Calculated properties

* CuNiSbS3 (P212121): DFT (r2SCAN) nearest neighbours (Ni–S) 2.21 Å, nearest neighbours (Cu–S) 2.26 Å, nearest neighbours (Sb–S) 2.51 Å